When a surface Ir atom (bonded to 9 Ir, and to 2 C of the adsorbate; 0.2 Å above the adsorbate-free surface's top heavy atom) beside intact adsorbed CpH on clean (111) surface of iridium (coverage 0.98 per nm²) is calculated with RPBE ΔSCF on r²SCAN+rVV10 geometries (remark: its lab check passed, but had no case like this), the Ir 4f7/2 binding energy (referenced to the Fermi level, calibrated to one measured line) is 60.63 eV and the Ir 4f7/2 core-level shift with respect to the substrate line is -0.18 eV.